{"formula": "Ir(111)-(2×2) with 0.25 ML of O in fcc sites", "case": "surface Ir atom (bonded to 9 Ir, and to I and Hf of the adsorbate; 1.2 Å below the adsorbate-free surface's top heavy atom) beside reacted HfI4 (split into HfI3 (on Ir and O) and I (on Ir)), coverage 0.98 × 10¹⁴ cm⁻²", "xc": "r²SCAN on r²SCAN+rVV10 geometries", "remark": "other products may be lower", "ground-state Bader charge of Ir [e]": -0.06, "final-state Bader charge of Ir, including the core-hole charge [e]": -0.21}